TaNiTe$_5$ (Cmcm) was studied in r2SCAN+rVV10, where its reflectance (450 nm) equals 39 %, its reflectance (550 nm) equals 44 %, its reflectance (633 nm) equals 48 % and its reflectance (650 nm) equals 48 %.
AuGeSe$_3$ (C2/m) was studied in r2SCAN+rVV10, where its states at the Fermi level equals 0.39 per eV per atom.
FrEuO$_2$ (P6$_3$/mmc) was studied in DFT-r2SCAN, where its electron density of states mass equals 3.7 m_e, its effective density of conduction states at 300 K equals 1.8e+20 per cm³, its distance to the next conduction band of its spin equals 0.00 eV, its distance to the conduction bottom of the other spin equals 2.20 eV, its hole mass equals 2.5 m_e and its hole density of states mass equals 4.3 m_e.
Within r2SCAN+rVV10, RbGd$_2$CuSe$_4$ (Cmcm) is found to have a hole mass (along a) of 0.40 m_e, a hole mass (along c) of 1.4 m_e and a hole mass (along b) of 3.3 m_e.